Q: What does DFT-HSE06 give for Br5Cs2NbSe (I4mm)?
A: The calculated direct band gap is 2.25 eV and the calculated electronic band gap Eg with SOC included is 2.11 eV.

Task: estimate the r²SCAN+rVV10 result for Ag2HfRb2Se4 (C222).
Answer: calculated direct band gap 2.43 eV and calculated electronic band gap Eg with SOC included 2.07 eV

Q: What does DFT-HSE06 give for Cl8KNpSr2 (Pmmm)?
A: The calculated direct band gap is 3.86 eV.

Task: estimate the DFT-HSE06 result for BaHf2O7Sr2 (I4/mmm).
Answer: calculated direct band gap 5.36 eV, calculated electronic band gap Eg with SOC included 5.15 eV and calculated SOC-corrected minimum direct gap 5.29 eV

Q: What does DFT-HSE06 give for CsSeO2Cl (P21/m)?
A: The calculated direct band gap is 3.26 eV and the calculated electronic band gap Eg with SOC included is 3.23 eV.

Q: What does DFT-HSE06 give for C2CsCu (P4_2/mmc)?
A: The calculated direct band gap is 2.82 eV and the calculated electronic band gap Eg with SOC included is 2.81 eV.

Q: What does DFT-HSE06 give for C16H15BrCl3NO2 (P-1)?
A: The calculated direct band gap is 2.88 eV and the calculated electronic band gap Eg with SOC included is 2.86 eV.

Q: What does DFT-HSE06 give for SrVHTeO6 (P21/c)?
A: The calculated direct band gap is 4.70 eV, the calculated electronic band gap Eg with SOC included is 4.65 eV and the calculated SOC-corrected minimum direct gap is 4.67 eV.

Q: What does DFT-HSE06 give for EuF5Ni (C2/c)?
A: The calculated direct band gap is 3.33 eV.

Q: What does r²SCAN+U give for Mn2O5P (C2/c)?
A: The calculated direct band gap is 0.90 eV.

Task: estimate the DFT-HSE06 result for Ag2BInS4 (I-4).
Answer: calculated direct band gap 2.39 eV and calculated electronic band gap Eg with SOC included 2.14 eV

Task: estimate the DFT-HSE06 result for ClHoI2 (C2/m) (remark: 4f levels left out).
Answer: calculated direct band gap 3.95 eV, calculated electronic band gap Eg with SOC included 3.68 eV and calculated SOC-corrected minimum direct gap 3.80 eV